Calculated properties

Calculations on sulfur trioxide [R-3c, rhombohedral] with DFT-r2SCAN yield a Hill-averaged shear modulus GH of 231.1 GPa, an isotropic Young's modulus in the Voigt–Reuss–Hill (VRH) scheme of 501.9 GPa, an elastic stiffness constant C11 of 438.3 GPa, an elastic stiffness constant C12 of 9.82 GPa, an elastic stiffness constant C13 of 94.61 GPa and an elastic stiffness constant C33 of 588.3 GPa.
With DFT-HSE06, we obtain for BiIn₂Pd₄Zr₄Sb [I-4, tetragonal] (+1.5% biaxial strain in the (001) plane, other dimensions held) a calculated VBM–CBM gap of 0.60 eV.
With DFT-PBEsol, we obtain for SnHf₂SiO₈ [Cmm2, orthorhombic] a ΔEf of -2.87 eV per atom.
Calculations on Ca2NiPdO6 [R3] with RPA@r²SCAN yield a ΔEf of -1.64 eV per atom.
With DFT-r2SCAN, we obtain for SnIn₂C [P6₃/mmc, hexagonal] a ΔEf of 0.61 eV per atom.
With HISS, we obtain for C₂H₄N₂NiSe₄ [P2₁/c, monoclinic] (on the lattice of C2H4N2NiS4) a calculated VBM–CBM gap of 2.98 eV.
Calculations on AlAu₅ [P4/mmm, tetragonal] (+1.6% biaxial strain in the (001) plane) with DFT-r2SCAN yield a cell volume per atom of 17.4 Å^3/atom.
Calculations on Al₂Ga₂PSb₃ [P1, triclinic] with DFT-HSE06 yield a calculated VBM–CBM gap of 1.46 eV.